{"compound": "barium aluminum phosphide (Ba3Al3P5)", "space_group": "R-3c", "method": "r2SCAN+rVV10", "largest eigenvalue of κ_lat (r2SCAN, phonon BTE, T = 300 K) [W/(m K)]": 1.63}
{"compound": "tantalum vanadium carbide (TaV2C)", "space_group": "C2/m", "method": "r2SCAN", "B0 [GPa]": 214}
{"compound": "La2ON", "space_group": "R-3m", "method": "r2SCAN, for the best-conducting or the mean polarisation", "ħω_p of the lowest plasmon (most conductive polarisation or polarisation average) [eV]": 2.12}
{"compound": "PdSe", "space_group": "P42/m", "method": "r2SCAN", "B0 [GPa]": 103}
{"compound": "bismuth palladium telluride (BiPd2Te3)", "space_group": "P-3m1", "method": "HSE06, intrinsic part, bands filled at 300 K", "HSE06 SHC [ħ/e S/cm]": -154, "HSE06 spin Hall conductivity with spin polarization parallel to the spin current [ħ/e S/cm]": 81}
{"compound": "lithium metaplumbate", "space_group": "C2/c", "method": "HSE06", "calculated energy band gap [eV]": 2.40}
{"compound": "La-Zn-Al compound LaZnAl", "space_group": "C2/m", "method": "phonons alone in r2SCAN, at 300 K", "electron mean free path λ at room temperature (r2SCAN, with any SOC correction) [nm]": 7.8, "resistivity due to phonon scattering at room temperature, calculated with the r2SCAN functional and any correction for spin-orbit interaction [μΩ-cm]": 59.34}
{"compound": "Lu2GeO5", "space_group": "C2/c", "method": "r2SCAN", "volume [Å^3/atom]": 13.5}